Computed values

formula, case, functional, remark, result
gaseous RuF5, name: ruthenium pentafluoride, binary-encounter-Bethe (BEB) theory on Hartree-Fock orbitals with an ωB97M-V threshold, not checked against measurements; its ionization threshold is unsure; Hartree-Fock's electronic state may differ from DFT's, peak total electron-impact ionization cross section 8.17 Å²; electron energy at the peak of the ionization cross section 127 eV
amorphous InGaZnO4, "O atom (neighbours Ga at 1.88 Å (which has 4 O), Ga at 2.01 Å (5 O), Zn at 2.08 Å (5 O), In at 2.19 Å (6 O)), defect-free, quenched sample 6, 1 eV broadening, energy scale calibrated to ZnO's measured peak", r2SCAN with a full core hole, such values missed their lab check; a learned potential made the glass, onset of the O K-edge absorption (where the cross-section reaches 0.25 Mb) 532.54 eV; centroid of the O K-edge absorption (over 528 to 548 eV) 538.96 eV; peak energy of the O K-edge absorption (1st of 2 peaks) 534.1 eV; peak energy of the O K-edge absorption (2nd of 2 peaks) 539.0 eV
reaction Al(N(CH3)2)(CH3)* → Al(CH3)* + N(CH3)2* on Mo(111), -, r2SCAN+rVV10//rev-vdW-DF2, this method puts whole depositions too far uphill, reaction energy (each species adsorbed separately) 0.02 eV
clean NiAl(110) slab, "surface Ni atom (bonded to 6 Al and 3 Ni, and to C of the adsorbate; level with the adsorbate-free surface's top heavy atom) beside intact adsorbed acetone, coverage 1.08 per nm²", PBEsol ΔSCF on r2SCAN+rVV10 geometries, "its lab check passed, but had no case like this", "core-level Ni 2p3/2 binding energy (from the Fermi level, calibrated to one measured line) 852.86 eV; core-level Ni 2p3/2 binding-energy shift (relative to the substrate's own line) -0.01 eV"
non-crystalline SiO2 with 4.1 surface OH groups per square nanometer, "reaction Ru(PhEt)(Et-chd) → Ru(PhEt)* + Et-chd (Ru(PhEt)(Et-chd) = (1-ethyl-1,4-cyclohexadiene)(ethylbenzene)ruthenium) at a full inhibitor layer of trimethoxy(propyl)silane (bound by Si(nPr)(OMe)3 + H* → SiC5H13O2* + CH4O; 2.8 per nm²), 1.45 nm² cell, gas at 10 Pa", transition-state theory on rev-vdW-DF2//r2SCAN+rVV10, "not checked against measurements; crowded by its periodic images; from a constrained structure, not a true saddle; one patch of a glass that a learned potential made; the final products' energy is unknown; the slab has a lower form; with estimated vibrations", "log10 of the net rate per site in s⁻¹, ignoring competing reactions (150 °C) -69.8; log10 of the net rate per site in s⁻¹, ignoring competing reactions (250 °C) -56.9; log10 of the net rate per site in s⁻¹, ignoring competing reactions (350 °C) -48.1"
"TiN (100), bare", "reaction Ru(dmbd)(CO)3 → Ru(CO)3* + dmbd* (Ru(dmbd)(CO)3 = tricarbonyl(2,3-dimethylbutadiene)ruthenium) at a full inhibitor layer of acetylacetone (enol) (bound by Hacac → C5H7O2* + ½ H2; 3.4 per nm²), less one molecule per cell,, 1.78 nm² cell, gas at 10 Pa", transition-state theory on rev-vdW-DF2//r2SCAN+rVV10, "not checked against measurements; from a constrained structure, not a true saddle; its electronic state is in doubt; with estimated vibrations", log10 of the rate constant of the reaction from the adsorbed state in s⁻¹ (250 °C) -17.1
amorphous indium-zinc oxide (1:3 In:Zn), "Zn atom (neighbours O at 1.86, 1.92 and 2.01 Å; nearest metal Zn at 2.91 Å; 2.82 Å from the defect) at interstitial H (charge +1; as a hydroxyl; nearest metals Zn at 2.3 Å, In at 2.7 Å, Zn at 2.7 Å, Zn at 2.8 Å and In at 2.8 Å)", LAK on r2SCAN geometries, such values missed their lab check; a learned potential made the glass, quadrupole coupling C_Q of ⁶⁷Zn 42.9 MHz; field-gradient asymmetry η 0.45
bare (001) surface of the monoclinic polymorph of HfO2, "ordered monolayer of the carboxylic acid C9H18O2 (R-COOH → RCOO* + H*, R = octyl, H* on a surface anion)", rev-vdW-DF2, "not checked against measurements; a small difference, which magnifies errors; at one density or more, includes a rearrangement of the surface", "reaction energy per added molecule (on going from 2.53 to 3.79 per nm², negative if favourable) -2.5 eV"
"GaN (wurtzite), Dy content 4.17% of cation sites", "stress-free, one quasi-random Ga46Dy2N48 cell", HSE06 hybrid DFT, not checked against measurements, lattice constant a 3.211 Å; lattice constant c 5.204 Å
"adsorbed CH2F2 on hydroxylated anatase-TiO2(001), 4.7 terminal OH/nm²", "coverage 0.78 per nm², intact", ωB97M-V//r2SCAN+rVV10, not checked against measurements; the real surface's reconstruction is left out, adsorption energy (negative if bound) -0.39 eV
otherwise H-covered Si(001)-2×1, "reaction Si2H6(g) → SiH3* + SiH3* (dissociative adsorption; SiH3 goes to the Si atom and SiH3 to the Sn atom) at the two atoms of one dimer (bare Si and bare Sn), 2.36 nm² cell", RPBE//r2SCAN+rVV10, not checked against measurements, "adsorption energy before reaction (negative if bound) 0.16 eV; reaction energy (from the separated reactants to the product, at the best site found) -1.33 eV"
beta-Ga2O3, "Zn-on-Ga substitution, charge +1, spin 1, on the Ga site with 4 O at a mean 1.84 Å, about Cs symmetry, nucleus: Ga with 6 O at 1.93 to 2.09 Å, 3.36 Å from the atom with the most spin, mean of 2 alike", HSE06 hybrid DFT, the isotropic part lacks core polarization, principal ⁶⁹Ga hyperfine value (smallest in size) -8.86 MHz; principal ⁶⁹Ga hyperfine value (middle in size) -9.32 MHz; principal ⁶⁹Ga hyperfine value (largest in size) -9.61 MHz